First-principles data

Within r²SCAN, neutral V_Ga in intermetallic MoCoGa (space group I4mm, #107) (27-atom supercell, referenced to the pure elements) (remark: doubtful) is found to have a defect formation energy of 2.3 eV.
Within r2SCAN+D4, neutral V_Ba in cesium barium thorium sulfide Cs2BaThS4 (space group P2/m, #10) (32-atom supercell, referenced to the pure elements) is found to have a defect formation energy of 8.1 eV.
Neutral V_Rh in intermetallic Y4Ru3Rh (space group P4/mmm, #123) (32-atom supercell, referenced to the pure elements) was studied in GGA-PBEsol, where its defect formation energy equals 1.5 eV.
Within HSE06, neutral v_C (next to 6 V) in VTiCN (space group R3m, #160) (32-atom supercell, referenced to the pure elements) (remark: doubtful: it includes the strain energy of another functional's geometry) is found to have a defect formation energy of -0.6 eV.
Within rMS-RPBEl, neutral P_Al (next to 4 P) in In4Al3P4As3 (space group P1, #1) (28-atom supercell, referenced to the pure elements) (remark: doubtful: it includes the strain energy of another functional's geometry) is found to have a defect formation energy of 3.2 eV.
Within r²SCAN, neutral In_i in copper indium gallium oxide Cu4In3GaO8 (space group P2/m, #10) (32-atom supercell, referenced to the pure elements) is found to have a defect formation energy of 3.1 eV.
Within r2SCAN+SOC, a neutral Ta vacancy in TaWSi4 (space group C2/m) (36-atom cell, from the pure elements) (remark: doubtful: it includes the strain energy of another functional's geometry) is found to have a defect formation energy of 4.5 eV.
Neutral Rb_Ca in intermetallic Rb2CaMgBi2 (space group P-4m2, #115) (24-atom supercell, referenced to the pure elements) was studied in r2SCAN+D3(BJ), where its defect formation energy equals 2.7 eV.